Calculated properties

Compound & Space group & Case & Functional & Result \\
\hline
Cs2CaClI3 & Immm, #71 & - & DFT-PBEsol & B0 15 GPa \\
TiNbWAl5 intermetallic & P4/mmm, #123 & Re_W defect, 1 in every 4 substituted & OFR2 & electronic DOS in a window of about ±0.4 eV centered on the Fermi energy 0.595 states/eV per atom \\